Computed values

crystal & space group & functional & result \\
\hline
Mo$_{2}$GaC MAX phase & - & PBE & magnetization M 0.0 μB per atom \\
Na$_{2}$InSbS$_{4}$ & R$\bar{3}$m, no. 166 & r2SCAN & density 3.89 g/cm³; formation energy ΔE$_{cp}$ relative to the most competing phases 36 meV atom⁻¹ \\
CsSrThF$_{7}$ & Amm2, no. 38 & HSE06 & heat of formation -3.9 eV/atom \\
Rb(ClO4)He & F-43m & r2SCAN & volume per atom 16 A^3/atom \\
CsUNbO6 & P21/c & r2SCAN+rVV10 & computed energy band gap 2.6 eV \\
Y2PtGe3 & P6/mmm & r2SCAN+rVV10 & density 8.00 g/cm³; formation energy ΔE$_{cp}$ relative to the most competing phases 11 meV atom⁻¹; cohesive energy (E$_{coh}$) 5.47 eV/atom; DOS at E$_{F}$ 0.32 per eV per atom \\
LiMn$_{2}$OF$_{3}$ & I4mm, no. 107 & r2SCAN+U & computed energy band gap 3.2 eV \\
Na$_{3}$Fe$_{2}$PdO$_{6}$ & C2/m, no. 12 & r2SCAN+U & density 4.86 g/cm³; formation energy ΔE$_{cp}$ relative to the most competing phases 44 meV atom⁻¹ \\